Calculated properties

| crystal | space group | functional | remark | result |
|---|---|---|---|---|
| Ni2MoS5 | P3m1 | r2SCAN+rVV10 | - | largest atom-resolved magnetic moment 0.90 μB; net magnetization 0.01 T; unsigned degree of spin polarisation at EF 38 % |
| Y2Cr2S5 | Pbca | r2SCAN+rVV10 | - | largest atom-resolved magnetic moment 3.39 μB; lowest energy among non-FM spin configurations, referenced to FM -23.6 meV per magnetic atom |
| MnFeF6 | P21/c | r2SCAN+U | the magnetic order is undecided | largest atom-resolved magnetic moment 4.09 μB; net magnetization 0.46 T; lowest energy among non-FM spin configurations, referenced to FM -52 meV per magnetic atom |
| Zr2VMo5N3 | P4/mmm | r2SCAN | - | largest atom-resolved magnetic moment 1.36 μB; net magnetization 0.00 T; unsigned degree of spin polarisation at EF 0.00 %; lowest energy among non-FM spin configurations, referenced to FM -36 meV per magnetic atom |
| Y4B3 | C2/m | r2SCAN | - | largest atom-resolved magnetic moment 0.35 μB; net magnetization 0.00 T; unsigned degree of spin polarisation at EF 0.00 %; lowest energy among non-FM spin configurations, referenced to FM -12 meV per magnetic atom |
| Tc2FeAl | P4/mmm | r2SCAN | - | largest atom-resolved magnetic moment 2.69 μB; net magnetization 0.00 T; unsigned degree of spin polarisation at EF 0.00 %; lowest energy among non-FM spin configurations, referenced to FM -29 meV per magnetic atom |
| BaCo4N2 | Immm | r2SCAN | - | largest atom-resolved magnetic moment 1.54 μB; net magnetization 0.00 T; unsigned degree of spin polarisation at EF 0.00 %; lowest energy among non-FM spin configurations, referenced to FM -194 meV per magnetic atom |
| CrSnS2 | R-3m | r2SCAN | - | largest atom-resolved magnetic moment 2.66 μB; net magnetization 0.00 T; unsigned degree of spin polarisation at EF 0.00 %; lowest energy among non-FM spin configurations, referenced to FM -10 meV per magnetic atom |
| Mg3Ti2O6 | C2/m | r2SCAN+U | - | largest atom-resolved magnetic moment 0.65 μB; net magnetization 0.00 T; lowest energy among non-FM spin configurations, referenced to FM -28 meV per magnetic atom |
| VWO4 | I41md | r2SCAN+U | - | largest atom-resolved magnetic moment 1.60 μB; net magnetization 0.53 T; unsigned degree of spin polarisation at EF 100 %; lowest energy among non-FM spin configurations, referenced to FM 36.3 meV per magnetic atom |
| Mn2SnBi | Pnma | r2SCAN | - | largest atom-resolved magnetic moment 3.87 μB; net magnetization 0.93 T; unsigned degree of spin polarisation at EF 30 %; lowest energy among non-FM spin configurations, referenced to FM 94 meV per magnetic atom |
| NbMnBe2 | R-3m | r2SCAN | - | largest atom-resolved magnetic moment 3.04 μB; net magnetization 0.00 T; unsigned degree of spin polarisation at EF 0.00 % |
| Ir3O5 | Pmn21 | r2SCAN | the magnetic order is undecided | largest atom-resolved magnetic moment 0.62 μB; net magnetization 0.00 T; unsigned degree of spin polarisation at EF 0.00 %; lowest energy among non-FM spin configurations, referenced to FM -3 meV per magnetic atom |
| Cr6B | P42/nmc | r2SCAN | - | largest atom-resolved magnetic moment 2.45 μB; net magnetization 0.00 T; unsigned degree of spin polarisation at EF 0.00 % |
| NaLi6Ni2N3 | P-3m1 | r2SCAN | - | largest atom-resolved magnetic moment 0.68 μB; net magnetization 0.00 T; lowest energy among non-FM spin configurations, referenced to FM -29.7 meV per magnetic atom |
| TiGeMoO6 | Pc | HSE06 | - | largest atom-resolved magnetic moment 0.60 μB; net magnetization 0.00 T |